Computed values

tetragonal Br4 F1 Na5 (space group #139), on the lattice of Ag5FBr4 / GGA-PBEsol / computed E_gap: 3.5 eV
rhombohedral Ni1 Ru3 Y2 (space group #166) / GGA-PBEsol / unit-cell edge length a: 5.181 angstrom / cell parameter along the c axis: 12.84 angstrom / ρ: 9.008 g/cm^3 / average nearest-neighbor distance ⟨dNN⟩: 2.743 angstrom / shortest Ni–neighbor distance in the first coordination shell: 2.611 angstrom / distance from Ni to its farthest first-shell neighbor: 2.611 angstrom
Cs2NaSbCl6 (space group P4/mmm), P4/mmm order with 67% unlike pairs / BLYP (remark: doubtful: it includes the strain energy of another functional's geometry) / energy relative to the ordered Fm3̄m structure: 34.48 meV/atom
rhombohedral Al1 Mg1 O4 Sc1 (space group #160) / rigid-ion Morse (force field) / V/N: 11 Å³/atom
LiHS (space group Pmc21) / r²SCAN / direction-averaged hole mass mh (harmonic mean): 0.991 mₑ
hexagonal K6 S4 Zn1 (space group #186), on the lattice of K6ZnSe4 / r²SCAN / average nearest-neighbor distance ⟨dNN⟩: 2.879 angstrom / d_avg (S site to first-shell neighbours): 2.459 angstrom
CuBr, sheet / r²SCAN / average in-plane Young's modulus Y2D: 25.74 N/m
LaCo2GeSi (space group I4mm), -1.5% biaxial strain in the (110) plane / GGA-PBE / unit-cell edge length a: 4.012 angstrom / cell parameter along the c axis: 10.18 angstrom / ρ: 7.247 g/cm^3 / average nearest-neighbor distance ⟨dNN⟩: 2.461 angstrom / shortest Ge–neighbor distance in the first coordination shell: 2.364 angstrom / distance from Ge to its farthest first-shell neighbor: 2.364 angstrom
orthorhombic Ca₂Si / GGA-PBEsol (remark: without LO-TO splitting) / highest optical phonon frequency at Γ: 264 cm^-1
orthorhombic O4 Sn1 Ti1 (space group #30), -0.8% uniaxial strain along [010] / GLLB-SC / computed E_gap: 5.1 eV
rhombohedral Cd1 Te2 Zn1 (space group #160) / HSE06+D3(BJ) / computed minimum direct band gap: 1.533 eV
O3-NaCoO₂, -4.5% uniaxial strain along [0001] / GGA-PBEsol / V/N: 9 Å³/atom